We ran r²SCAN+rVV10 on AlB5N6 (space group P-62m) (remark: doubtful: it includes the strain energy of another functional's geometry) and found that its energy of mixing from BN and AlN in the P-6m2 structure is 162.5 meV/atom.